| crystal | symmetry | system | method | remark | minimum C–In interatomic distance in charge state +1 [Å] | C displacement from the ideal lattice site, charge state +1 [Å] |
|---|---|---|---|---|---|---|
| wurtzite InN | P63mc | C on N's site | HSE06 | this charge state isn't settled | 2.20 | 0.05 |